Computed values

r2SCAN predicts that Pb2Cd3MgO8 (R-3m) (remark: doubtful: it includes the strain energy of another functional's geometry) has an alloy formation enthalpy from the Fd-3m parent compounds Cd2PbO4 and Mg2PbO4 of 25.25 meV atom⁻¹.